Within DFT (PBEsol), AlInGa2S6 in R3, no. 146 (biaxially strained by +1.2% in the (0001) plane) is found to have a volume of 19.1 Å³/atom.
PdPtSi2 in P21/m, no. 11 was studied in PET-OMat-S (machine-learned potential), where its frequency of the lowest Γ-point optical mode (negative values denote imaginary frequencies) equals 44.27 cm^-1.
Within revTPSS, Fe2SnSi in P-6m2, no. 187 is found to have a total magnetic moment per atom of 0.71 μ_B/atom.
Mn2Sb2Te5 in P-3m1, no. 164 was studied in DFT (LDA) (remark: doubtful: it includes the strain energy of another functional's geometry), where its formation energy equals -0.03 eV/atom.
In2Ga3As5 in R3m, no. 160 was studied in r2SCAN0, where its calculated min. direct gap equals 1.448 eV. In the lab, Ga0.6In0.4As (alloy, F-43m) shows a band gap of 0.9 eV (polycrystal, direct, n-type, extrapolated to 0 K, optical absorption).
EuPbSeTe in R3m, no. 160 was studied in r2SCAN+rVV10, where its total magnetic moment per atom equals 1.75 μ_B/atom.
Within DFT (LDA), MgZn2O3 in Imm2, no. 44 (remark: doubtful: it includes the strain energy of another functional's geometry) is found to have a formation energy of -2.00 eV/atom.
Within WC, MnHg in Pm-3m, no. 221 is found to have a total magnetic moment per atom of 0.00 μ_B/atom.
Within DFT (r2SCAN), a 2D form of VS2 (in-plane uniaxial ε = +0.75%, ⊥ shortest lattice translation) is found to have a D(E) averaged from about 0.2 eV below to about 0.2 eV above EF of 0.784 states/eV per atom, a strain energy Es of 0.538 meV/atom and a uniaxial stress (tension positive) of 0.709 N/m.
Within r2SCAN+rVV10, Hf2N2S in P63/mmc, no. 194 (biaxially strained by -1.5% in the (0001) plane) is found to have a calculated energy gap of 1.19 eV.
HfTi3O8 in C222, no. 21 was studied in GW (G0W0 from PBEsol), where its calculated min. direct gap equals 3.879 eV.
LiAuO in I4/mmm was studied in PBE+D3, where its reciprocal of the direction-averaged inverse hole effective mass equals 1.875 mₑ, its VRH shear modulus G equals 24.20 GPa, its isotropic Young's modulus in the Voigt–Reuss–Hill (VRH) scheme equals 65.98 GPa, its C11 equals 130.5 GPa and its C12 equals 89.33 GPa.